Computed values

HSE06@PBE run on RbYS2 [R-3m], -3% biaxial strain in the (0001) plane, other dimensions held finished: computed minimum direct energy gap = 3.790 eV
PBE run on LiF, uniaxial [001] strain of +3%, laterally clamped finished: strain energy per atom = 2.292 meV per atom, uniaxial stress (tension positive) = 2.743 GPa